formula & space group & theory & heat of formation [eV/atom] \\
\hline
tetragonal SnZnAg2S4 & #121 & LDA & -0.43 \\